Compound	Symmetry	Method	V/N [Å³/atom]
Os3Ir	P6_3/mmc, hexagonal	PBE	14.3